At the PBE+D3(BJ) level, S1 Se1 Ti1 in P-3m1, No. 164 (+1.6% [11-20] uniaxial strain, lateral dimensions fixed) shows an average nearest-neighbour interatomic distance of 2.474 Å, a minimum distance from Se to its nearest neighbors of 2.528 Å and a longest Se bond length in the first coordination shell of 2.538 Å.

According to DFT (PBEsol), HfZr2TiO8 in Pm (+3.6% uniaxial strain along [100], other dimensions held) has an average nearest-neighbour interatomic distance of 1.957 Å, a minimum distance from Zr to its nearest neighbors of 1.970 Å and a longest Zr bond length in the first coordination shell of 2.150 Å.

According to DFT (PBE), CrPd3 in R-3m (on the lattice of CrNi3) has an average nearest-neighbour interatomic distance of 2.441 Å and a mean Pd-site bond distance (CN = 12) of 2.511 Å.

At the DFT (PBE) level, SiO2 in P6222 (+2.4% biaxial strain in the (0001) plane, other dimensions held) shows an average nearest-neighbour interatomic distance of 1.642 Å, a minimum distance from O to its nearest neighbors of 1.642 Å and a longest O bond length in the first coordination shell of 1.642 Å.

At the DFT (r2SCAN) level, IrCu3Al8 in C222 (+3% biaxial strain in the (010) plane, other dimensions held) shows an average nearest-neighbour interatomic distance of 2.568 Å, a minimum distance from Ir to its nearest neighbors of 2.503 Å and a longest Ir bond length in the first coordination shell of 2.613 Å.

According to DFT (PBEsol), CoNiSi2 in Pmn21 (+3% biaxial strain in the (100) plane, other dimensions held) has an average nearest-neighbour interatomic distance of 2.296 Å, a minimum distance from Si to its nearest neighbors of 2.282 Å and a longest Si bond length in the first coordination shell of 2.664 Å.

At the DFT (PBEsol) level, B2 NiAl (at the lattice parameters of IrAl) shows an average nearest-neighbour interatomic distance of 2.589 Å and a mean Ni-site bond distance (CN = 8) of 2.589 Å.

At the r2SCAN+rVV10 level, ordered GeSb2Se0.5Te3.5 in Cm, No. 8 (-2.4% [010] uniaxial strain, lateral dimensions fixed) shows an average nearest-neighbour interatomic distance of 2.924 Å, a minimum distance from Te to its nearest neighbors of 2.781 Å and a longest Te bond length in the first coordination shell of 3.287 Å.

According to DFT-LDA, ordered Ga0.2Al0.8As in Imm2, No. 44 (+1% [001] uniaxial strain, lateral dimensions fixed) has an average nearest-neighbour interatomic distance of 2.448 Å, a minimum distance from Al to its nearest neighbors of 2.451 Å and a longest Al bond length in the first coordination shell of 2.452 Å.

At the DFT (PBEsol) level, ordered In0.25Al0.75P0.25As0.75 in Pm, No. 6 (-2.4% [001] uniaxial strain, lateral dimensions fixed) shows an average nearest-neighbour interatomic distance of 2.425 Å, a minimum distance from Al to its nearest neighbors of 2.381 Å and a longest Al bond length in the first coordination shell of 2.466 Å.

At the DFT (PBEsol) level, Al2 Ga1 Sb3 in Imm2, No. 44 (+2.25% [010] uniaxial strain, lateral dimensions fixed) shows an average nearest-neighbour interatomic distance of 2.675 Å, a minimum distance from Al to its nearest neighbors of 2.679 Å and a longest Al bond length in the first coordination shell of 2.700 Å.

At the DFT (PBE) level, ordered Mg0.2Zn0.8O in Cm, No. 8 (-3.6% (100) biaxial strain, out-of-plane dimension fixed) shows an average nearest-neighbour interatomic distance of 1.946 Å, a minimum distance from Zn to its nearest neighbors of 1.953 Å and a longest Zn bond length in the first coordination shell of 1.963 Å.

According to DFT (PBEsol), ordered Cd0.5Zn0.5SiO3 in R3, No. 146 (+3% [1-100] uniaxial strain, lateral dimensions fixed) has an average nearest-neighbour interatomic distance of 1.848 Å, a minimum distance from Zn to its nearest neighbors of 1.944 Å and a longest Zn bond length in the first coordination shell of 1.965 Å.

At the DFT (PBE) level, ordered In0.5Ga0.5P in P3m1, No. 156 (at the lattice parameters of InGaAs2) shows an average nearest-neighbour interatomic distance of 2.538 Å and a mean P-site bond distance (CN = 4) of 2.590 Å.

According to DFT (PBE), Bi1 Ga1 Ge1 Te4 in I-4m2, No. 119 (at the lattice parameters of GeBiSbTe4) has an average nearest-neighbour interatomic distance of 2.911 Å and a mean Ga-site bond distance (CN = 6) of 2.989 Å.

At the DFT (PBE) level, C1 Zr1 in Fm-3m, No. 225 (at the lattice parameters of TaC) shows an average nearest-neighbour interatomic distance of 2.239 Å and a mean Zr-site bond distance (CN = 6) of 2.239 Å.